DFT results

ordered GaP0.2As0.6Sb0.2 (Imm2), (010) surface plane, 8.1 Å thick film
functional: r2SCAN+D3(BJ)
remark: doubtful: it includes the strain energy of another functional's geometry
γ_surf: 0.82 J/m2